Compound; System; Theory; Remark; Quadrupole coupling C_Q of ¹⁷O [MHz]
InGaZnO4 (amorphous, low density, 5.53 g/cm³); "O atom (bonded to 3 In and 1 Zn; to 3 In without the defect; 3.49 Å from the defect) at an O vacancy holding one H (charge -1; as H on metal; the missing O was bonded to 2 In and 1 Ga; nearest metals Ga at 2.0 Å, In at 2.6 Å, In at 2.9 Å, Ga at 2.9 Å and Zn at 3.3 Å)"; HSE06 on r2SCAN geometries; "such values missed their lab check; a learned potential made the glass; metals trap two of the electrons, and in HSE06 such forms are almost never as stable as charge +1"; 3.07